crystal	system	functional	remark	O-H stretching frequency in the harmonic approximation [cm⁻¹]	bond length d(O-H) [angstrom]	Bader charge of H [e]
interstitial H in amorphous SnO2	charge -1, as a hydroxyl whose O is bonded to Sn at 2.11 Å, Sn at 2.18 Å, with the next O 2.0 Å from H	r2SCAN	a learned potential made the glass; this method's wavenumbers just missed their lab check	3552	0.977	0.62